{"formula": "Cs2Pt3S2Se2", "sg": "No. 42", "case": "(110) face, 8.4 Å film", "xc": "GGA-PBEsol", "mean nearest-neighbour (NN) spacing [Å]": 2.595, "slab thickness d between the centres of the outermost atoms [Å]": 7.279, "minimum atomic pair distance r_min [Å]": 2.224}
{"formula": "gallium aluminum arsenide GaAl6As7", "sg": "No. 8", "case": "neutral Ga on the Al site (site 2 of 6), 42-atom cell, from the pure elements", "xc": "GGA-PBE", "defect formation energy [eV]": 0.30}